First-principles data

DFT (r2SCAN) gives monoclinic Ag₄CuF₇ (space group C2/m, No. 12) a volume of 13.4 A^3/atom.